Computed values

Compound	Space group	Method	Remark	Result
film of cubic AlAs(110) on tetragonal CuAlSe2(110)	-	r2SCAN+rVV10	-	work per unit area to separate the interface into two free surfaces 1.52 J/m²; minimum atom–atom distance between film and substrate 2.33 Å; interfacial dipole -0.0816 eV
I41/amd Mo2N(100) on Pm-3m BaSnO3(100), fit 2	-	r2SCAN+rVV10	-	minimum atom–atom distance between film and substrate 2.19 Å; interfacial dipole 0.398 eV
cubic TaRu2Be	Fm-3m	DFT (r2SCAN)	-	mean atomic volume 13.5 Å³ per atom
Ce(001)/Sr-ended SrZrO3(101) (orthorhombic perovskite structure)	-	r2SCAN+rVV10	-	interface distance d_int 2.72 Å
film of rock-salt LiF(100) on perovskite PrScO3(101), lattice match 2	-	r2SCAN+rVV10	-	work per unit area to separate the interface into two free surfaces 1.08 J/m²; minimum atom–atom distance between film and substrate 1.94 Å; interfacial dipole -0.168 eV
rutile RuO2(110) on top of antifluorite Na2Te(111)	-	r2SCAN+rVV10 with HSE06 band edges	this method failed a lab check: a barrier's change between two metals on one substrate	n-type barrier height 2.33 eV; p-type barrier height 0.387 eV
film of cubic Xe(100) on cubic InSb(100)	-	r2SCAN+rVV10	-	work per unit area to separate the interface into two free surfaces 0.133 J/m²; minimum atom–atom distance between film and substrate 4.08 Å; interfacial dipole -0.215 eV
film of tetragonal FePt(001) on orthorhombic Zn2SnO4(001) [spinel (100)]	-	r2SCAN+rVV10	this method failed a lab check: work of separation	work per unit area to separate the interface into two free surfaces 2.15 J/m²